Simulation summary

Calculations on TlTaWO₆ (space group Ima2) with DFT-HSE06 yield a formation energy of -2.29 eV per atom.